Simulation summary

- 4-atom iron cluster on the (111) surface of copper, lowest flat-lying form: r2SCAN+rVV10 shortest Fe-Fe bond length in the cluster 2.34 angstrom, d_min to surface Cu 2.42 angstrom, overall charge state of the cluster from Bader charge analysis 0.82 e, m_s of the cluster (Hirshfeld, net) 13.0 μB, adhesion energy of the cluster to the support, without cluster relaxation energy (positive = attractive) 7.72 eV
- a 3-atom Fe cluster on α-cristobalite SiO2(101) with 4.9 F per nm², lowest flat-lying form: r2SCAN+rVV10 (remark: the flat form isn't level) shortest Fe-Fe bond length in the cluster 2.21 angstrom, d_min to surface F 2.04 angstrom, overall charge state of the cluster from Bader charge analysis 0.79 e, m_s of the cluster (Hirshfeld, net) 8.1 μB, adhesion energy of the cluster to the support, without cluster relaxation energy (positive = attractive) 0.72 eV
- Fe 2-atom cluster supported on TiN(111) with a complete NH layer occupying the next layer of N sites, lowest heaped or upright form: r2SCAN+rVV10 (remark: an idealized termination) shortest Fe-Fe bond length in the cluster 2.24 angstrom, d_min to surface N 1.98 angstrom, overall charge state of the cluster from Bader charge analysis 0.66 e, m_s of the cluster (Hirshfeld, net) 6.7 μB, adhesion energy of the cluster to the support, without cluster relaxation energy (positive = attractive) 3.01 eV
- Fe_6 cluster on monolayer WS2, lowest heaped or upright form: r2SCAN+rVV10 shortest Fe-Fe bond length in the cluster 2.30 angstrom, d_min to surface S 2.19 angstrom, overall charge state of the cluster from Bader charge analysis 1.20 e, m_s of the cluster (Hirshfeld, net) 17.9 μB, adhesion energy of the cluster to the support, without cluster relaxation energy (positive = attractive) 2.74 eV
- supported Fe_4 cluster on bare TiC(100), lowest heaped or upright form: r2SCAN+rVV10 shortest Fe-Fe bond length in the cluster 2.35 angstrom, d_min to surface C 1.87 angstrom, overall charge state of the cluster from Bader charge analysis 0.72 e, m_s of the cluster (Hirshfeld, net) 11.5 μB, adhesion energy of the cluster to the support, without cluster relaxation energy (positive = attractive) 6.59 eV
- 5-atom iron cluster on the (111) surface of silver, lowest heaped or upright form: r2SCAN+rVV10 shortest Fe-Fe bond length in the cluster 2.29 angstrom, d_min to surface Ag 2.66 angstrom, overall charge state of the cluster from Bader charge analysis 0.81 e, m_s of the cluster (Hirshfeld, net) 15.9 μB, adhesion energy of the cluster to the support, without cluster relaxation energy (positive = attractive) 6.02 eV